DFT results

We ran r2SCAN+U on monoclinic Ni5(PO4)2(P2O7)2 (P21/c) and found that its magnetization M is 0.30 Bohr magnetons per atom.

When triclinic C18H12N4 (P-1) is calculated with hybrid DFT (HSE06), the calculated band gap is 2.16 eV.